BaSi$_4$O$_9$ (space group C2) was studied in BLYP, where its calculated minimum direct energy gap equals 4.596 eV.
Sc$_6$S$_2$Se$_2$Te$_5$ (space group C2/m) (under 1.5 GPa) was studied in M08-SO, where its calculated minimum direct energy gap equals 3.600 eV.
Within GGA-PBEsol, GaBN$_2$ (space group P$\bar{4}$m2) (uniaxial [110] strain of +2%, laterally clamped) is found to have a calculated minimum direct energy gap of 3.340 eV.
Within HSE, Cu$_2$CdCl$_4$ (space group I$\bar{4}$2m) is found to have a calculated minimum direct energy gap of 2.515 eV.
IrTeF (space group P3m1) was studied in rev-vdW-DF2, where its calculated minimum direct energy gap equals 1.452 eV.
CaGa$_2$SiO$_6$ (space group Cc) was studied in r²SCAN, where its calculated minimum direct energy gap equals 4.131 eV.
Within HSE, Sb2Ga2S5Se (space group C2) is found to have a calculated minimum direct energy gap of 2.135 eV.
Within HSE, beta-germanium telluride (under 2 GPa) (remark: doubtful) is found to have a calculated minimum direct energy gap of 0.309 eV.